When Ru in bcc Mo (at the Σ13 (510)[001] STGB) (occupying Mo lattice sites, 1.32 solutes per nm²) is calculated with PBEsol + Landauer transport (remark: the same calculation in r2SCAN missed its lab check on pure metals' clean boundaries; may not be converged), the specific resistance added to the clean boundary's is 0.003 fΩ m², the specific resistance is 0.564 fΩ m², the mean electron reflection probability is 41.8 % and the Landauer conductance per area is 0.7408 ×10¹⁵ S/m².

We ran PBEsol + Landauer transport on Ni solute at the (112̄2)[11̄00] STGB in hcp Ru (occupying Ru lattice sites, 4.23 solutes per nm²) (remark: the same calculation in r2SCAN missed its lab check on pure metals' clean boundaries; may not be converged) and found that its specific resistance added to the clean boundary's is 0.11 fΩ m², its specific resistance is 0.503 fΩ m², its mean electron reflection probability is 45.7 % and its Landauer conductance per area is 0.9075 ×10¹⁵ S/m².

When H at the Σ11 (113)[11̄0] symmetric tilt grain boundary in fcc Rh (interstitial site, solute coverage 8.35 atoms/nm²) is calculated with PBEsol + Landauer transport (remark: the same calculation in r2SCAN missed its lab check on pure metals' clean boundaries), the specific resistance added to the clean boundary's is 0.037 fΩ m², the specific resistance is 0.238 fΩ m², the mean electron reflection probability is 35.9 % and the Landauer conductance per area is 1.505 ×10¹⁵ S/m².

We ran LDA + Landauer transport on Co at the Σ9 (221)[11̄0] symmetric tilt boundary in face-centred cubic Cu (occupying Cu lattice sites, 2.61 solutes per nm²) (remark: the same calculation in r2SCAN missed its lab check on pure metals' clean boundaries; the solute hardly binds there; the solute's site lies off the boundary plane; the functionals differ widely on the added resistance; what a magnetic solute adds depends strongly on the functional; may not be converged) and found that its specific resistance added to the clean boundary's is 0.22 fΩ m², its specific resistance is 0.462 fΩ m², its mean electron reflection probability is 34.5 % and its Landauer conductance per area is 0.7476 ×10¹⁵ S/m².

We ran PBEsol + Landauer transport on C at the Σ11 (113)[1-10] symmetric tilt grain boundary in fcc Ir (interstitial, 8.16 solute atoms per nm²) (remark: the same calculation in r2SCAN missed its lab check on pure metals' clean boundaries) and found that its specific resistance added to the clean boundary's is 0.379 fΩ m², its specific resistance is 0.661 fΩ m², its mean electron reflection probability is 57.5 % and its Landauer conductance per area is 0.8698 ×10¹⁵ S/m².

When the C54 TiSi₂ (113) twin boundary with interstitial oxygen (coverage of 1.4 solute atoms per nm², with c the longest axis and a the shortest) is calculated with LAK + Landauer transport (remark: the same calculation in r2SCAN missed its lab check on pure metals' clean boundaries; may not be converged), the specific resistance added to the clean boundary's is 0.25 fΩ m², the specific resistance is 1.91 fΩ m², the mean electron reflection probability is 53.5 % and the Landauer conductance per area is 0.2808 ×10¹⁵ S/m².

When Ni-site Al in the Σ5 (210)/[001] symmetric tilt GB of NiAl with the CsCl structure (solute coverage 1.36 atoms/nm²) is calculated with LAK + Landauer transport (remark: the same calculation in r2SCAN missed its lab check on pure metals' clean boundaries; may not be converged), the specific resistance added to the clean boundary's is 0.075 fΩ m², the specific resistance is 0.926 fΩ m², the mean electron reflection probability is 48.4 % and the Landauer conductance per area is 0.5230 ×10¹⁵ S/m².

We ran LAK + Landauer transport on Ru substituting for Cu at the (101)[010] symmetric tilt grain boundary in θ-CuAl₂ (solute coverage 1.08 atoms/nm²) (remark: the same calculation in r2SCAN missed its lab check on pure metals' clean boundaries; a lower structure of the clean boundary exists; may not be converged) and found that its specific resistance added to the clean boundary's is 0.103 fΩ m², its specific resistance is 0.780 fΩ m², its mean electron reflection probability is 42.7 % and its Landauer conductance per area is 0.5480 ×10¹⁵ S/m².

We ran r2SCAN + Landauer transport on Mo substituting for Al at the Σ3 (112)[11̄0] symmetric tilt grain boundary in CsCl-type RuAl (solute coverage 2.29 atoms/nm²) (remark: this method missed its lab check on pure metals' clean boundaries; may not be converged) and found that its specific resistance added to the clean boundary's is 0.165 fΩ m², its specific resistance is 0.820 fΩ m², its mean electron reflection probability is 52.9 % and its Landauer conductance per area is 0.6447 ×10¹⁵ S/m².

We ran r2SCAN + Landauer transport on Cu_Sc substitution at the Σ5 (310)[001] STGB in Cu3Au-type Al₃Sc (solute coverage 1.89 atoms/nm²) (remark: this method missed its lab check on pure metals' clean boundaries; may not be converged) and found that its specific resistance added to the clean boundary's is 0.7 fΩ m², its specific resistance is 2.50 fΩ m², its mean electron reflection probability is 59.1 % and its Landauer conductance per area is 0.2368 ×10¹⁵ S/m².

We ran PBEsol + Landauer transport on Ru substituting for Si at the (110) twin boundary in MnP-type NiSi (1.47 solute atoms per nm²) (remark: the same calculation in r2SCAN missed its lab check on pure metals' clean boundaries; may not be converged) and found that its specific resistance added to the clean boundary's is 0.47 fΩ m², its specific resistance is 1.62 fΩ m², its mean electron reflection probability is 50.0 % and its Landauer conductance per area is 0.3084 ×10¹⁵ S/m².

When the C impurity in a Σ7 [1̄11](321) symmetric tilt boundary of BCC W (interstitial site, solute coverage 5.32 atoms/nm²) is calculated with LAK + Landauer transport (remark: the same calculation in r2SCAN missed its lab check on pure metals' clean boundaries; the solute changed the boundary's structure; may not be converged), the specific resistance added to the clean boundary's is 0.79 fΩ m², the specific resistance is 2.17 fΩ m², the mean electron reflection probability is 61.1 % and the Landauer conductance per area is 0.2819 ×10¹⁵ S/m².